crystal & case & functional & remark & result \\
\hline
the aqueous oxidation of the Si-H bond of Si(SiH3)(OH)2-H (a cluster model of silicon) by HO2⁻ & 3 further explicit waters, etchant at 1 mol/L, multistep oxidation & LC-ωPBE-D3(BJ)/SMD//B3LYP-D4 & this method missed its lab check & Gibbs energy barrier at 25 °C (largest rise from the reactants or any minimum reached first) 85.9 kJ/mol; log10 of the Eyring rate per bond in s⁻¹ (25 °C, 1 mol/L of etchant) -2.3 \\
H$_3$O⁺-mediated Si–O bond hydrolysis in Si(CH$_3$)$_2$(OH)–OSi(OH)$_3$ (low-k SiCOH cluster model) in aqueous solution & 3 added explicit waters, c(etchant) = 1 mol/L, along the associative path & PBE0-D3(BJ)/SMD//B3LYP-D4 & this method missed its lab check; probably too high, as the hydronium must stay beside the bond & Gibbs energy barrier at 25 °C (largest rise from the reactants or any minimum reached first) 101.9 kJ/mol; log10 of the Eyring rate per bond in s⁻¹ (25 °C, 1 mol/L of etchant) -5.1 \\
the aqueous cleavage of the Si-O bond of Si(OH)F2-OSi(OH)3 (a cluster model of SiO2) by HF & 3 further explicit waters, etchant at 1 mol/L, associative path & r²SCAN-D4/SMD//B3LYP-D4 & this method missed its lab check & Gibbs energy barrier at 25 °C (largest rise from the reactants or any minimum reached first) 26.1 kJ/mol; log10 of the Eyring rate per bond in s⁻¹ (25 °C, 1 mol/L of etchant) 8.2 \\
aqueous cleavage of the Si-O bond of Si(CH3)(OH)2-OSiH3 (a cluster model of a low-k organosilicate) by water (helped by NH4⁺) & 3 added explicit waters, c(etchant) = 1 mol/L, along the associative path & LC-ωPBE-D3(BJ)/SMD//B3LYP-D4 & this method missed its lab check & Gibbs energy barrier at 25 °C (largest rise from the reactants or any minimum reached first) 110.3 kJ/mol; log10 of the Eyring rate per bond in s⁻¹ (25 °C, 1 mol/L of etchant) -6.5 \\
aqueous hydrolysis of the silicon–nitrogen bond by H2O in silicon nitride modeled as the SiH(OH)$_2$-NHSiH$_3$ cluster & 3 additional explicit water molecules, pure water, associative pathway, not the lowest one found & ωB97M-V/C-PCM//B3LYP-D4 & this method missed its lab check; ωB97M-V's Si-N barriers are far below those from measured etch rates & Gibbs energy barrier at 25 °C (largest rise from the reactants or any minimum reached first) 86.2 kJ/mol \\
hydrolytic cleavage of the silicon–nitrogen bond of the SiCN model compound Si(CH$_3$)(NH$_2$)$_2$-NHSiH$_3$ facilitated by aqueous H$_3$PO$_4$ & 3 additional explicit H₂O, etchant at 1 mol L⁻¹, alternative pathway (associative) rather than the lowest found & LC-ωPBE-D3(BJ)/SMD//B3LYP-D4 & this method missed its lab check; ωB97M-V's Si-N barriers are far below those from measured etch rates & Gibbs energy barrier at 25 °C (largest rise from the reactants or any minimum reached first) 45.6 kJ/mol \\
the aqueous cleavage of the Si-N bond of Si(NH2)2F-NH2 (a cluster model of silicon nitride) by water & 3 further explicit waters, in pure water, an alternative to the lowest path found, associative path & PBE0-D3(BJ)/SMD//B3LYP-D4 & this method missed its lab check; ωB97M-V's Si-N barriers are far below those from measured etch rates & Gibbs energy barrier at 25 °C (largest rise from the reactants or any minimum reached first) 54.9 kJ/mol \\
the aqueous cleavage of the Si-C bond of SiF3-CH3 (a cluster model of a low-k organosilicate) by F⁻ & no further explicit waters, etchant at 1 mol/L, associative path & PBE0-D3(BJ)/SMD//B3LYP-D4 & this method missed its lab check; rough, as its top isn't a saddle; B3LYP-D4 and ωB97M-V disagree, so the saddle may be misplaced; with so few waters the separated reactants lie too high, so the etchant seems too reactive & Gibbs energy barrier at 25 °C (largest rise from the reactants or any minimum reached first) 249.4 kJ/mol; log10 of the Eyring rate per bond in s⁻¹ (25 °C, 1 mol/L of etchant) -30.9 \\
B-O bond cleavage in [BF$_2$(OH)-OH]⁻ by HF in aqueous solution & 3 added explicit waters, c(etchant) = 1 mol/L, direct no-adduct path instead of the lowest path located & DLPNO-CCSD(T)/CBS//B3LYP-D4 plus ωB97M-V/SMD solvation & this method missed its lab check & Gibbs energy barrier at 25 °C (largest rise from the reactants or any minimum reached first) 70.1 kJ/mol \\
aqueous cleavage of the Si-O bond of Si(OH)-O at a corner of the prism Si6O9, on the edge between its two triangles, whose other corners bear H (a cluster model of SiO2) by OH⁻ & 3 added explicit waters, c(etchant) = 1 mol/L, along the associative path & LC-ωPBE-D3(BJ)/SMD//B3LYP-D4 & this method missed its lab check & Gibbs energy barrier at 25 °C (largest rise from the reactants or any minimum reached first) 69.2 kJ/mol; log10 of the Eyring rate per bond in s⁻¹ (25 °C, 1 mol/L of etchant) 0.7 \\
the aqueous cleavage of the Sn-O bond of Sn(CH3)(OH)2-OSn(OH)2CH3 (a cluster model of a tin-oxo resist) by oxalic acid & 3 further explicit waters, etchant at 1 mol/L, a path on which the metal first binds the new group & LC-ωPBE-D3(BJ)/SMD//B3LYP-D4 & this method missed its lab check; the metal has fewer neighbors than in many solids, so may react far more easily than its film; the metal may hold too few waters; ωB97M-V's barriers on metals are below measured ones; forms with a further bridge, which can be much lower, were left out & Gibbs energy barrier at 25 °C (largest rise from the reactants or any minimum reached first) 37.6 kJ/mol; log10 of the Eyring rate per bond in s⁻¹ (25 °C, 1 mol/L of etchant) 6.2 \\
aqueous cleavage of the Sn-O bond of Sn(OH)3-OGa(OH)2(H2O) (a cluster model of an oxide of In, Ga, Zn or Sn, such as IGZO or ITO) by H2O2 (keeping its O-O bond) & 3 addl. explicit H2O, 1 M etchant, alt. path (not lowest found), ligand association at the metal first & PBE0-D3(BJ)/SMD//B3LYP-D4 & this method missed its lab check; the metal has fewer neighbors than in many solids, so may react far more easily than its film; the metal may hold too few waters; ωB97M-V's barriers on metals are below measured ones; forms with a further bridge, which can be much lower, were left out & Gibbs energy barrier at 25 °C (largest rise from the reactants or any minimum reached first) 44.2 kJ/mol \\